Computed values

Compound, System, Functional, Remark, "Segregation energy relative to the equivalent site in bulk RuAl (negative if bound), most stable site [eV]"
Σ9 (221) symmetric tilt grain boundary about the [1-10] axis in CsCl-type RuAl with P in place of Al, segregant areal density 1.25 nm^-2, RPBE, not checked against measurements, -0.62